Li4Al2GaBSe8 (C2) by PET-OMat-S (machine-learned potential) => S-wave velocity of the polycrystalline material 2.279 km s⁻¹, Debye temperature from elastic constants 268.5 K
Ca3Mg4Ge4 (No. 12), Sb substituting for Ge (6-fold site), substitution level 1/12 by optB88-vdW => mean density of states in a window of roughly ±0.4 eV centred on E_F 0.178 states/eV per atom
In5GaN6 (No. 8), O substituting for N (site 6 of 6), 5.56% O doping by TM (remark: doubtful: the cell isn't fully relaxed) => computed HOMO-LUMO gap 0.000 eV
RhCo2Pt(100) surface (No. 119), 5.5-Å-thick slab by HISS => computed band-gap energy 0.00 eV
Sc4InAl(11-20) surface (No. 187), 7.4-Å-thick slab by DFT-HSE06 => mean density of states in a window of roughly ±0.2 eV centred on E_F 0.768 states/eV per atom
ZrNb4Mn5(101) surface (No. 123), 9.0-Å-thick slab by DFT-HSE06 => computed band-gap energy 0.00 eV
UAs2 (P4/nmm), (100) surface, 5.9 Å film by DFT (LDA) => work function 3.96 eV
Li3SmBi2(10-10) surface (No. 164), 8.1-Å-thick slab by DFT-PBEsol => average nearest-neighbour interatomic distance 2.849 angstrom, height difference between the highest and lowest nuclei in the film 7.148 angstrom, minimum distance between any two atoms 2.726 angstrom
rubidium orthosilicate (Rb4SiO4) (No. 2) by DFT-r2SCAN => formation enthalpy -2.18 eV atom⁻¹
LaPdCd (P-62m), (10-10) surface, 19.8 Å film by DFT-HSE06 => mean density of states in a window of roughly ±0.2 eV centred on E_F 0.615 states/eV per atom
NbMnFeAl (No. 216) by SevenNet-0 (machine-learned potential) => polycrystalline P-wave velocity 6.588 km s⁻¹, S-wave velocity of the polycrystalline material 3.250 km s⁻¹, Debye temperature from elastic constants 457.8 K
La5Ag4Al (P4/mmm) by DFT (LDA) => mean density of states in a window of roughly ±0.2 eV centred on E_F 1.009 states/eV per atom
Ca2NiC2(010) surface (No. 164), 6.6-Å-thick slab by DFT-PBEsol => mean density of states in a window of roughly ±0.2 eV centred on E_F 0.452 states/eV per atom
ramsdellite TiO2 (Pnma), (100) surface, 4.7 Å film by MS2 => EA 4.59 eV; vs measured: TiO2 (phase not stated): electron affinity = 4.1 eV
Ir6NiGa5, (001) surface slab, parent-cubic {110} orientation, thickness of about 13 Å, with replacement of the outermost gallium by aluminum by DFT-r2SCAN (remark: doubtful) => work function 5.15 eV
TiW3N4 (No. 44), neutral W-site vacancy (site 1 of 2), relative to the pure elements, supercell of 32 atoms by DFT-HSE06 (remark: doubtful: it includes the strain energy of another functional's geometry) => E_form -1.17 eV